Computed values

r²SCAN run on Zr2Co2Ag (Immm) finished: density of states within about 0.2 eV of the Fermi level = 0.560 states/eV per atom, spin polarisation near the Fermi level = -1.41 %, largest spin moment on one atom = 0.943 μB
PET-OMat-S+D3(BJ) (machine-learned potential) run on InGaSSe (R3m) finished: volume = 25.1 Å³/atom
optB88-vdW run on LaBiSc2O6 (Imm2) finished: formation energy = -3.29 eV/atom
HSE run on CsCl-type LiPd (Pm-3m), +1% (111) biaxial strain (remark: without LO-TO splitting) finished: highest zone-center phonon frequency = 370 cm-1